r²SCAN predicts that Cl substituting for Se (site 1 of 3) in CdHg4Se3Te2 (C2) (1 in 9) has a length of lattice vector a of 6.407 Å, a cell length b of 31.52 Å, a cell length c of 4.534 Å, a ⟨dNN⟩ (dopant site, 4-fold coordination) of 2.970 Å and a change in cell volume per atom of 1.610 %. mBEEF predicts that tetragonal TiNb₂B₂ (#127) has a DOS near EF (about ±0.2 eV) of 0.672 states/eV per atom. r²SCAN predicts that Ba2CaTaO6 (C2/m) has a DOS near EF (about ±0.4 eV) of 0.861 states/eV per atom. r²SCAN predicts that the monoclinic Ba₄TeI₄ (110) surface (#12) (d_slab = 9.2 Å) has an E_vac − E_CBM of 2.45 eV. HSE06 gives LaAuZn2Si (Imm2) a DOS near EF (about ±0.2 eV) of 0.290 states/eV per atom. TPSS predicts that a neutral missing La atom in cubic MgLaNi₄ (#216) (calculated in a cell of 24 atoms) has a DOS near EF (about ±0.4 eV) of 0.990 states/eV per atom. r2SCAN+rVV10 predicts that Cd incorporated on the In sublattice (site 2 of 2) in tetragonal SrLa₅In₄ (#123) (substitution level 1/16) has an energy of substitution of 0.48 eV. PBEsol predicts that the rhombohedral Ta₂W₂Mo (11-20) surface (#166) (d_slab = 9.0 Å) has an E_surf of 3.12 J/m^2. PET-OMat-S (machine-learned potential) gives the (11-20) surface of CaHgBr2 (R-3m) (6.2 Å film) an E_surf of 0.18 J/m^2. r2SCAN+rVV10 predicts that trigonal ZrTi₂Te₆ (#162) has a DOS near EF (about ±0.4 eV) of 0.442 states/eV per atom. HSE06 gives the tetragonal RhIn₂ (101) surface (#140) (d_slab = 8.6 Å) (remark: doubtful: it includes the strain energy of another functional's geometry) an E_surf of 0.91 J/m^2. PET-OMat-S (machine-learned potential) predicts that hexagonal TiIrP (#189) has a mean atomic volume of 14.2 Å^3/atom. HSE06 predicts that monoclinic Cs₂Rb₂AgAuP₂ (#5) has a calculated bandgap of 1.65 eV. HSE06 predicts that a neutral Sn vacancy in SnSi5 (Cmc21) (36-atom cell) has a DOS near EF (about ±0.4 eV) of 0.126 states/eV per atom. PBEsol gives neutral Ni on the vanadium site in cubic V₆PtNi (#200) (relative to the pure elements, supercell of 32 atoms) a defect formation enthalpy ΔHf of 0.22 eV. r²SCAN predicts that the tetragonal TiRh₅Ga₄ (101) surface (#123) (d_slab = 11.5 Å) has a DOS near EF (about ±0.2 eV) of 0.501 states/eV per atom.